Computed values

| Crystal | System | Method | Remark | On-site force constant of Ba (softest direction) [eV/Å²] | On-site force constant of Ba (intermediate direction) [eV/Å²] | On-site force constant of Ba (stiffest direction) [eV/Å²] |
|---|---|---|---|---|---|---|
| cubic diamond (carbon) | Ba_C defect, charge-neutral | HSE06 | from a small supercell, whose images affect the defect strongly | 30.0 | 30.0 | 77.3 |